Computed values

| crystal | case | theory | remark | molecular adsorption energy (negative if bound) [eV] |
|---|---|---|---|---|
| amorphous SiO2 with 4.1×10¹⁴ OH/cm² | tetrakis(ethylmethylamido)hafnium adsorbed on a full inhibitor layer of acetic acid (bound by AcOH + OH* → C2H3O2* + H2O; 3.4 per nm²), surface cell area 1.45 nm² | ωB97M-V//r2SCAN+rVV10 | not checked against measurements; one patch of a glass that a learned potential made; the slab has a lower form | -1.09 |
| beta-Si3N4 (0001) with 6.0 OH and 6.0 NH groups per nm² | tetraisopropoxohafnium adsorbed, surface cell area 1.50 nm² | rev-vdW-DF2//r2SCAN+rVV10 | not checked against measurements; the slab has a lower form | -1.41 |